DFT results

compound, space group, system, theory, remark, result
B2Fe2In, No. 65, keeping the Fe2AlB2 lattice, r2SCAN+SOC, -, mean density of states in a window of roughly ±0.2 eV centred on E_F 0.201 states/eV per atom; largest single-site spin moment (m_max) 1.522 μ_B; maximum magnitude of the site-projected orbital moment 0.012 μ_B
Y2TeSeF2, C2/m, "+1% biaxial strain in the (010) plane, other dimensions held", MACE-MPA-0 (machine-learned potential), -, E_strain 2.029 meV atom⁻¹; average in-plane stress (tensile positive) 1.344 GPa
HfNi3Zn4, No. 139, keeping the HfTi3Zn4 lattice, DFT (r2SCAN), -, net spin moment 0.23 μ_B/atom
CoSn2, No. 140, [100] axis strained uniaxially by +2.4%, DFT (r2SCAN), without LO-TO splitting, ω_max(Γ) 223 cm⁻¹